DFT results

Q: What does r2SCAN on HSE06 geometries give for S on N's site next to a vacancy of Ga in wurtzite GaN [P63mc] (charge -1, spin 1/2, about C1 symmetry, nucleus: Ga with 4 N at 1.93 to 1.96 Å, 1.93 Å from the atom with the most spin) (remark: the isotropic part lacks core polarization; in a test radical the isotropic part was over 25% off the all-electron value)?
A: The ⁶⁹Ga isotropic hyperfine coupling is -104 MHz and the anisotropic part (A∥ − a_iso)/2 of the ⁶⁹Ga hyperfine interaction is 1.16 MHz.